Calculated properties

Ba3As2Sb (P-62m), -3.6% biaxial strain in the (10-10) plane; HSE06; theoretical band gap E_g: 0.80 eV
Y2IrPd3 (#166), 12 GPa; BEEF-vdW; theoretical band gap E_g: 0.00 eV
Y3AsS3 (#8), with the lattice vectors of In3AsS3; sX-LDA; theoretical band gap E_g: 1.83 eV
ScAgHfS4 (Imma), -3% uniaxial strain along [010]; LMBJ; theoretical band gap E_g: 1.46 eV
ordered ScSn0.75Ge0.25 (#25); r2SCAN-L; theoretical band gap E_g: 0.00 eV
Hf4ZrS10 (C2/m); HSE06+D3(BJ); theoretical band gap E_g: 1.78 eV
C2H8ZnN2O4Te2 (#14), 8 GPa; revM11; theoretical band gap E_g: 8.28 eV
Cs2NaFeBr6 (Fm-3m); HSE06 (remark: not the ground state); theoretical band gap E_g: 2.21 eV
ScI3 (scandium(III) iodide) (#63); LDA (remark: doubtful: it relaxed to a cell whose proportions differ from the given one's by over 8%); theoretical band gap E_g: 1.06 eV
Li2TlGaSe4 (C2); CAM-B3LYP; theoretical band gap E_g: 4.76 eV
Zr3SnSe6Te2 (#1), 3 GPa; rev-vdW-DF2; theoretical band gap E_g: 0.00 eV
sinoite (disilicon dinitride oxide), applied [100]–[001] shear of +3.6%; M08-HX; theoretical band gap E_g: 8.25 eV
La2Hf2O5Se2 (I4/mmm), +0.75% biaxial strain in the (001) plane; HSE03; theoretical band gap E_g: 2.67 eV
C26H12F2N2O4 (P21/c), at 2 GPa; HISS; theoretical band gap E_g: 2.52 eV
B5AlP5As (P3m1), -3% uniaxial strain along [11-20]; HSE06; theoretical band gap E_g: 0.00 eV
Al2SSeTe (#8); DD-RSH-CAM; theoretical band gap E_g: 2.48 eV